First-principles data

When the a-BDyO3/GaN insulator-semiconductor interface is calculated with dielectric-dependent PBE0 (remark: a learned potential made the glass; 4f levels left out), the theoretical dielectric film band gap (Eg) is 7.186 eV.

We ran DFT (r2SCAN) on a Fe3Hf gate electrode on a-Al2O3 (remark: a learned potential made the glass) and found that its workfunction of the detached gate metal is 3.622 eV and its work of adhesion Wad for rigid separation is 3.062 J/m^2.

When SiO2(100) (P41212)/rhombohedral KDyS2(10-14) is calculated with r2SCAN+rVV10 with HSE06 band edges (remark: 4f levels left out), the band offset VBM(film) − VBM(substrate) is -2.72 eV and the band offset CBM(film) − CBM(substrate) is 1.67 eV.

We ran r2SCAN with HSE06 band edges on WSi2 on Si(110), with segregated B (remark: this method failed its lab check) and found that its electron barrier height is 0.68 eV and its hole barrier height is 0.44 eV.

We ran r2SCAN+rVV10 on orthorhombic Bi2SiO5(110) on a chalcopyrite MgGeAs2(110) substrate and found that its work per unit area to separate the interface into two free surfaces is 1.27 J/m^2, its shortest distance across the interface is 1.86 Å and its interfacial dipole energy is -2.08 eV.

When NiSi2 on Si(001), with segregated Ti is calculated with r2SCAN with HSE06 band edges (remark: this method failed its lab check), the electron barrier height is 0.33 eV and the hole barrier height is 0.79 eV.

When rhombohedral BiFeO3(11-20)/orthorhombic BaB2Se6(001) is calculated with r2SCAN+rVV10 with HSE06 band edges, the band offset VBM(film) − VBM(substrate) is -1.29 eV and the band offset CBM(film) − CBM(substrate) is -0.50 eV.

We ran r2SCAN+rVV10 with HSE06 band edges on Cr(110) on HfO2(−111) (baddeleyite structure) and found that its electron barrier height is 1.52 eV.

When orthorhombic ScAlN2(100) [wurtzite (11-20)] on an orthorhombic PbZrO3(011) substrate is calculated with r2SCAN+rVV10, the work per unit area to separate the interface into two free surfaces is 1.96 J/m^2, the shortest distance across the interface is 1.75 Å and the interfacial dipole energy is 0.40 eV.

We ran r2SCAN+rVV10 on rhombohedral KSmS2(10-11) on a rhombohedral CaCO3(10-14) substrate and found that its work per unit area to separate the interface into two free surfaces is 0.51 J/m^2, its shortest distance across the interface is 2.40 Å and its interfacial dipole energy is -0.43 eV.

When ScIn3 deposited on Cd2SeTe(001) is calculated with r2SCAN with HSE06 band edges (remark: this method failed its lab check), the electron barrier height is -0.47 eV and the hole barrier height is 1.57 eV.

We ran r2SCAN+rVV10 on hexagonal Pd2Si(10-10) on a cubic Li2S(110) substrate and found that its shortest distance across the interface is 2.36 Å and its interfacial dipole energy is 1.21 eV.